DFT results

Formula	Symmetry	System	Theory	Remark	Energy of substitution [eV]
Au2ZnSnTe4	I-42m	point defect Al_Sn, 1/4 substitution	optB88-vdW	doubtful: it includes the strain energy of another functional's geometry	-0.98